Calculated properties

r²SCAN gives the (11-20) surface of BaGa2Ir [#166] (12.8 Å thick layer) a mean distance to the nearest neighbour of 2.718 Å, a distance between the film's outermost nuclei of 11.61 Å and a shortest distance between two atoms of 2.453 Å. GGA-PBEsol predicts that the (110) surface of Zr2FeIn [P4/mmm] (8.9 Å film) has a mean distance to the nearest neighbour of 2.699 Å, a distance between the film's outermost nuclei of 6.880 Å and a shortest distance between two atoms of 2.490 Å. r²SCAN gives the (100) surface of B11 AuTi (5.0 Å thick layer) a mean distance to the nearest neighbour of 2.690 Å, a distance between the film's outermost nuclei of 3.371 Å and a shortest distance between two atoms of 2.666 Å. GGA-PBEsol gives the (10-11) surface of ferric oxide [#167] (7.8 Å thick layer) a mean distance to the nearest neighbour of 1.829 Å, a distance between the film's outermost nuclei of 7.435 Å and a shortest distance between two atoms of 1.762 Å. GGA-PBEsol predicts that a (100) film of Pd2Au3In2 (about 9 Å thick (on the ordered crystal's own axes), with Sn for the outermost Pd) has a mean distance to the nearest neighbour of 2.789 Å, a height between the outermost atoms of 8.526 Å and a distance from a replaced site to the nearest atom of the rest of the film of 2.897 Å. r²SCAN gives the (001) surface of C3Mo2Sc2 [#12] (10.3 Å thick layer) a mean distance to the nearest neighbour of 2.088 Å, a distance between the film's outermost nuclei of 8.504 Å and a shortest distance between two atoms of 1.917 Å. r²SCAN predicts that the (100) surface of As2B2GaSb [#44] (3.5 Å thick layer) has a mean distance to the nearest neighbour of 2.104 Å, a distance between the film's outermost nuclei of 2.602 Å and a shortest distance between two atoms of 1.986 Å. r²SCAN predicts that the (100) surface of P3Tc2 [#12] (15.3 Å thick layer) has a mean distance to the nearest neighbour of 2.344 Å, a distance between the film's outermost nuclei of 13.83 Å and a shortest distance between two atoms of 2.225 Å.